periodic (111) heterostructure of alternating SrTiO3 and SrHfO3 perovskite layers, repeating sequence of 1 then 3 cation planes, unstressed cell
functional: HSE06 on r2SCAN+rVV10 geometries
remark: not checked against measurements
relative energy ΔE referenced to 0.25 perovskite SrTiO3 and 0.75 perovskite SrHfO3: 54.3 meV per formula unit